PBEsol + non-self-consistent spin-orbit coupling on rescaled r²SCAN geometries run on RhAl in Pm-3m, no. 221, free-standing 5.05 nm thick (110) film, 24 atomic layers, 300 K, current along [001] (remark: not checked against measurements) finished: width-normalized ballistic conductance at ΔE_F = -0.2 eV = 27.1 G₀/nm, width-normalized ballistic conductance at ΔE_F = -0.1 eV = 29.1 G₀/nm, width-normalized ballistic conductance at ΔE_F = +0.1 eV = 33.9 G₀/nm, width-normalized ballistic conductance at ΔE_F = +0.2 eV = 39.7 G₀/nm